First-principles data

Task: estimate the DFT-HSE06 result for C14H32B2CoO18 in P-1.
Answer: computed energy gap 3.93 eV